First-principles data

SnAuIn3 (Cm, no. 8); GGA-PBE; density 8.362 g/cm³; mean NN distance 2.979 angstrom; unit-cell edge length a 6.410 angstrom; lattice constant b 3.734 angstrom; c lattice constant 11.14 angstrom; β (conventional cell) 100.3 °
LiBaP (P-6m2); GGA-PBEsol; density 3.933 g/cm³; mean NN distance 2.809 angstrom; unit-cell edge length a 4.380 angstrom; c lattice constant 4.454 angstrom; mean distance between the phosphorus site and the 3 closest atoms 2.529 angstrom
H2TaNbS6 (R3); PBE+D3(BJ); density 4.841 g/cm³; mean NN distance 1.964 angstrom; unit-cell edge length a 5.771 angstrom; c lattice constant 16.71 angstrom; d_avg (S site to first-shell neighbours) 1.847 angstrom
NiCoFeMn (Amm2, no. 38); GGA-PBE; density 7.974 g/cm³; mean NN distance 2.465 angstrom; unit-cell edge length a 4.110 angstrom; lattice constant b 5.621 angstrom; c lattice constant 8.236 angstrom; mean distance between the nickel site and the 14 closest atoms 2.663 angstrom
Zn3Mg4O7 (R3m, no. 160); GGA-PBEsol; density 5.053 g/cm³; mean NN distance 2.111 angstrom; unit-cell edge length a 3.000 angstrom; c lattice constant 51.28 angstrom
WCsN2F (P4/mmm, no. 123); r²SCAN; density 8.190 g/cm³; mean NN distance 2.226 angstrom; unit-cell edge length a 3.997 angstrom; c lattice constant 4.617 angstrom; mean distance between the cesium site and the 12 closest atoms 2.978 angstrom
Rb2SbBr6 (Fm-3m), -2% biaxial strain in the (001) plane; GGA-PBEsol; density 4.368 g/cm³; mean NN distance 2.896 angstrom; shortest Sb–X distance (X in the first shell) 2.667 angstrom; maximum first-shell bond length around antimony 2.687 angstrom; strain perpendicular to the (001) plane 2.190 %
GeMgO2 (P2_1/m, no. 11); GGA-PBEsol; density 3.981 g/cm³; mean NN distance 1.927 angstrom; unit-cell edge length a 4.718 angstrom; lattice constant b 3.155 angstrom; c lattice constant 7.311 angstrom; β (conventional cell) 98.77 °
RuFe3Sn4 (R3); LDA; density 9.939 g/cm³; mean NN distance 2.579 angstrom; unit-cell edge length a 7.055 angstrom; c lattice constant 8.644 angstrom; mean distance between the tin site and the 13 closest atoms 2.868 angstrom
GaS (P63/mmc), started as NiAs type; PBE+D3(BJ); density 4.744 g/cm³; mean NN distance 2.618 angstrom; unit-cell edge length a 3.571 angstrom; c lattice constant 6.452 angstrom; closest interatomic contact involving gallium 2.618 angstrom [measured: GaS (hexagonal (lamellar), P63/mmc): density = 3.86 g/cm³]
Ta2WN3 (P-6); LDA; density 14.99 g/cm³; mean NN distance 2.054 angstrom; unit-cell edge length a 5.120 angstrom; c lattice constant 2.868 angstrom; mean distance between the tungsten site and the 6 closest atoms 2.122 angstrom
BaGeZr2O6 (Pmm2, no. 25); GGA-PBEsol; density 5.673 g/cm³; mean NN distance 2.119 angstrom; unit-cell edge length a 4.137 angstrom; lattice constant b 8.266 angstrom; c lattice constant 4.181 angstrom; mean distance between the germanium site and the 4 closest atoms 2.174 angstrom
NbTaSrLi2O7 (Cmcm, no. 63); GGA-PBEsol; density 5.745 g/cm³; mean NN distance 2.026 angstrom; unit-cell edge length a 5.583 angstrom; lattice constant b 18.08 angstrom; c lattice constant 5.582 angstrom
CoCu2Ag (P-6m2, no. 187); GGA-PBEsol; density 9.662 g/cm³; mean NN distance 2.522 angstrom; unit-cell edge length a 2.617 angstrom; c lattice constant 8.518 angstrom; mean distance between the cobalt site and the 12 closest atoms 2.554 angstrom
PtGeSeTe (R3m); GGA-PBEsol; density 9.471 g/cm³; mean NN distance 2.689 angstrom; unit-cell edge length a 3.939 angstrom; c lattice constant 18.56 angstrom; mean distance between the platinum site and the 3 closest atoms 2.650 angstrom
Pt3Au (Pm-3m); GGA-PBE; density 20.13 g/cm³; mean NN distance 2.836 angstrom; unit-cell edge length a 4.011 angstrom; mean distance between the platinum site and the 12 closest atoms 2.836 angstrom